DFT results

When Ag₁₀TiHf (space group I4/mmm) (+1% uniaxial deformation along [001], cell otherwise fixed) is calculated with HSE06, the density of states within about 0.4 eV of the Fermi energy is 0.473 states/eV per atom, the E_strain is 0.726 meV/atom and the σ_uniaxial (tensile > 0) is 1.163 GPa.
We ran WC on PuCo2Si2 (space group Fmmm) and found that its density of states within about 0.4 eV of the Fermi energy is 1.670 states/eV per atom and its maximum local spin moment is 4.645 Bohr magnetons.